Computed values

Crystal; Space group; Theory; vt (polycrystal) [km s⁻¹]; θD from the mean sound velocity [K]
Al2AsSb; P-4m2; r²SCAN; 3.080; 343.5